reaction of [Pd(H2O)4]²⁺ with C3H3N2⁻ in water to give [Pd(C3H4N2)(OH)(H2O)2]⁺ and H2O, ligand, in any protonation state: pyrazole
functional: ωB97M-V/SMD//B3LYP-D4 with 12 explicit outer waters
remark: this method missed its lab check; the method's mean absolute error on like measurements is 1.8 log units; a structure keeps a stray imaginary mode
log10 of the binding constant at 25 °C: 19.9
standard Gibbs energy of reaction at 25 °C: -113.8 kJ/mol

ZnO (P63mc) with Hf on 6.25% of the Zn sites (2.6×10²¹ cm⁻³), periodic array of neutral dopants, at the undoped r2SCAN lattice
functional: r2SCAN
remark: not checked against measurements
mean linear lattice strain if the cell were freed: 1.214 %
lattice strain along c if the cell were freed: 0.579 %
lattice strain perpendicular to c if the cell were freed: 1.531 %
linear lattice strain per dopant density: 4.59 Å³
calculated change in the band gap from the dopants' lattice strain alone: -0.042 eV

4H-SiC (P63mc), B on C's site next to N on C's site, 4H polytype, charge +1, spin 1/2, on the hexagonal site of C and the quasi-cubic site of C, about C1 symmetry
functional: PBEsol on HSE06 geometries
net spin on all the B atoms: 0.23 electrons
net spin on all the C atoms: 0.57 electrons
net spin on all the N atoms: 0.01 electrons
net spin on all the Si atoms: 0.19 electrons

reaction CH3NH2* → CH3* + NH2* on Si/Ti-terminated C54-TiSi2(131) (axes a < b < c)
functional: rev-vdW-DF2
remark: not checked against measurements
reaction energy (each species adsorbed separately): -0.39 eV

P21/c monoclinic phase of HfO2 with Sr dopants at 3.12% of cation sites and charge-neutralizing O vacancies at 1.56% of sites, εxx = εyy = -2% referred to the polar phase's (001) plane, this phase's own lowest-energy orientation, one SQS realization, Hf31SrO63
functional: HSE06 on r2SCAN+rVV10 geometries
remark: not checked against measurements
calculated band gap (counting any defect levels): 5.50 eV

low-density amorphous structure of InGaZnO4 at 5.24 grams per cubic centimetre, O atom (bonded to 1 In and 2 Ga; 3.52 Å from the defect) at an O vacancy holding two H (charge 0; as two H on metals; the missing O was bonded to 2 Ga and 1 Zn; nearest metals Ga at 1.7 Å, Ga at 1.9 Å, Zn at 3.4 Å, In at 3.9 Å and Ga at 4.1 Å)
functional: LAK on r2SCAN geometries
remark: such values missed their lab check; a learned potential made the glass
quadrupole coupling C_Q of ¹⁷O: 5.28 MHz

NiSi (Pnma), Cl on Si's site
functional: LAK + defect scattering theory
remark: not checked against measurements
residual resistivity in the dilute limit (averaged over directions): 37.1 μΩ cm per at.%

α-cristobalite SiO2(101) with 4.9 single silanols per nm², band of the bend of OH bonded to Si (mixed with the Si-O stretch of OH bonded to Si; 6 modes per cell) at the reacting site after the step O-H* + MoOCl4 → O-MoOCl3* + HCl, 1.6 nm² cell
functional: PBEsol
remark: not checked against measurements; the product may have lower forms; rough, from few k-points
infrared intensity (per cell, summed over both in-plane directions): 410 km/mol

monoclinic HfO2 (P21/c), Se on O's site, on the 4e site with 3 Hf + 1 O neighbours at a mean 2.19 Å
functional: r2SCAN
distance from the Se atom to its nearest neighbour, O (charge +6): 1.74 Å
displacement of the Se atom from the lattice site (charge +6): 1.83 Å
distance from the Se atom to its nearest neighbour, O (charge +4): 1.82 Å
displacement of the Se atom from the lattice site (charge +4): 1.85 Å
distance from the Se atom to its nearest neighbour, O (charge +2): 2.04 Å
displacement of the Se atom from the lattice site (charge +2): 1.46 Å

initially bare Si0.5Ge0.5(100), with buckled dimers (p(2×2)), after adsorbing 13.1 F per nm², reaction 1/2 F2(g) → F(surface), cell area 1.23 nm²
functional: rev-vdW-DF2//r2SCAN+rVV10
remark: r2SCAN+rVV10 missed its lab check on metals; a rebuilt layer, which a real surface needn't reach; one random arrangement of the alloy
mean reaction energy (from zero up to this coverage): -4.15 eV
mean reaction energy (from 9.8 per nm² up to this coverage): -3.80 eV

wurtzite gallium nitride (P6_3mc, #186), pair made of a N-site vacancy and Fe at the Ga position (V_N–Fe_Ga), +3 charge state, S = 5/2, near-C3v symmetry
functional: r2SCAN on HSE06 geometries
net spin on all the Fe atoms: 3.92 electrons
net spin on all the Ga atoms: 0.12 electrons
net spin on all the N atoms: 0.95 electrons

wurtzite ZnO with Mg on 50% of the cation sites, stress-free, one quasi-random Zn24Mg24O48 cell, uniform polarization reversal through the layered hexagonal structure
functional: PBEsol
spontaneous polarization (half the charge switched along c): 80.6 μC/cm²

HfCp(NMe2)3 adsorbed on bare TiN(100), coverage 0.86 per nm², intact
functional: r2SCAN+rVV10
shortest bond from adsorbate Hf to surface N: 2.31 Å
shortest bond from adsorbate N to surface Ti: 2.27 Å
largest change in Hf-N bond length on adsorption: 0.255 Å
largest change in Hf-C bond length on adsorption: 0.137 Å
largest change in C-N bond length on adsorption: 0.023 Å

hydroxylated hexagonal La2O3(0001) (10.0 OH/nm²), O atom (in ClMoO2; bonded to Mo, and to La of the surface; accepting an H bond from O) of the adsorbed product of the step O-H* + MoO2Cl2 → O-MoO2Cl* + HCl, areal coverage of 0.83 per square nanometer
functional: r2SCAN ΔSCF on r2SCAN+rVV10 geometries
remark: not checked against measurements; one of several forms of this termination; the surface is metastable, as it has a lower form; the product may have lower forms
initial-state part of the O 1s shift (relative to O bonded to Mo in gaseous MoO2Cl2): -2.72 eV

gaseous Zr(MeCp)Me(OMe), name: methoxo(methyl)(methylcyclopentadienyl)zirconium
functional: binary-encounter-Bethe (BEB) theory on Hartree-Fock orbitals with an ωB97M-V threshold
remark: not checked against measurements; Hartree-Fock's electronic state may differ from DFT's
total electron-impact ionization cross section at 50 eV: 24.2 Å²
total electron-impact ionization cross section at 70 eV: 25.6 Å²
total electron-impact ionization cross section at 100 eV: 24.9 Å²
total electron-impact ionization cross section at 200 eV: 19.8 Å²
total electron-impact ionization cross section at 500 eV: 11.6 Å²
total electron-impact ionization cross section at 1000 eV: 7.03 Å²

polar dissociation of an isolated SiI4 molecule to SiI3⁺ and I⁻ by electron impact
functional: r2SCAN-D4//ωB97X-D3(BJ)
remark: not checked against measurements
thermochemical threshold energy at 0 K: 6.96 eV

monoclinic polymorph of Hf0.5Zr0.5O2 (space group P21/c), εxx = εyy = +1% referred to the polar phase's (001) plane, this phase's own lowest-energy orientation, one SQS realization, Hf16Zr16O64
functional: LDA
remark: not checked against measurements
energy relative to the polar Pca21 film: -45.0 meV per formula unit

amorphous Si3N4 with 4.3 NH2 and 4.3 NH per nm², reaction N-H* + Ru(tmm)(CO)3 → N-Ru(CO)3(tmm·H)* (Ru(tmm)(CO)3 = tricarbonyl(trimethylenemethane)ruthenium) at a full inhibitor layer of benzoic acid (bound by PhCOOH + NH2* → C7H5O2* + NH3; 4.3 per nm²), less one molecule per cell,, 1.16 nm² cell
functional: r2SCAN+rVV10
remark: not checked against measurements; its edge-sharing tetrahedra may be unusually reactive; one patch of a glass that a learned potential made; the slab has a lower form
reaction energy (from the separated reactants to the adsorbed products): 1.68 eV

monoclinic ZrO2 (P21/c), vacancy of O, on the O site with 4 Zr neighbours at a mean 2.21 Å, net spin 0 μB at charge 0 and 1 μB at charge -1
functional: HISS + one-dimensional multiphonon theory with HSE06 coupling
remark: from an extrapolated curve; near or past the s-wave limit, so it only shows fast capture; such values missed their lab check badly, and real capture can be far faster
direct multiphonon capture cross-section at 300 K (electron capture at charge 0): 1e-14 cm²

OH-terminated amorphous Al2O3 (7.2 OH nm⁻²), WCl5 adsorbed on a full inhibitor layer of acetylacetone (enol) (bound by Hacac + OH* → C5H7O2* + H2O; 3.6 per nm²), less one molecule per cell,, supercell area of 1.11 nm²
functional: r2SCAN+rVV10
remark: not checked against measurements; one patch of a glass that a learned potential made; the slab has a lower form
molecular adsorption energy (negative if bound): -1.31 eV

aqueous Si–Cl bond breaking by H2O with HF as promoter in SiH(SiH3)2–Cl (cluster model for Si following halogen-based etching), associative pathway, 3 additional explicit waters, etchant concentration 1 mol/L
functional: ωB97M-V/SMD//B3LYP-D4
remark: this method missed its lab check; no saddle was found, so a constrained structure stands in for it
electronic energy of the first transition state relative to the separated reactants (Si-O forms): -19.3 kJ/mol

tin on the zinc site with added hydrogen near the interface of a-Al2O3 on a-InGaZn4O7, depth in a-InGaZn4O7 = 2.3 Å, relative to interface 1
functional: r2SCAN
remark: one site in one model; not checked against measurements
binding energy (positive if bound) relative to interstitial H 6.9 Å into the amorphous InGaZn4O7 (Fermi level at the VBM of amorphous InGaZn4O7): -0.64 eV
binding energy (positive if bound) relative to interstitial H 6.9 Å into the amorphous InGaZn4O7 (Fermi level at mid-gap of amorphous InGaZn4O7): -0.64 eV
binding energy (positive if bound) relative to interstitial H 6.9 Å into the amorphous InGaZn4O7 (Fermi level at the CBM of amorphous InGaZn4O7): -0.64 eV

SiCl adsorbed on Co/Si-terminated CoSi(100) precovered with 10.2 O per nm², 1.17 nm² cell
functional: rev-vdW-DF2
remark: the surface itself rearranges; the layer rearranges into a lower form than its reference; an adsorbed state may be short-lived; the layer has a lower arrangement that the search missed; may include a further rebuilding of the surface
net Bader charge on the adsorbate: 0.37 e
work function change on adsorption: -0.11 eV
highest harmonic wavenumber of the adsorbate: 592 cm-1

the gas-phase dissociative ionization e⁻ + TaCl(OMe) → Ta(OMe)⁺ + Cl + 2 e⁻
functional: CCSD(T)//ωB97X-D3(BJ)
remark: not checked against measurements; a ground state's spin is unsure
thermochemical threshold energy at 0 K: 11.94 eV